N2O adsorbed on Ru(0001) precovered with 4.9 C2H5 per nm², 1.02 nm² cell / r²SCAN+rVV10//rev-vdW-DF2 (remark: the same calculation in rev-vdW-DF2 missed its lab check on clean surfaces; an adsorbed state may be short-lived; the layer has a lower arrangement that the search missed; the search may have missed a lower arrangement of the layer) / ΔE_ads relative to the clean surface (positive = weaker adsorption) -0.03 eV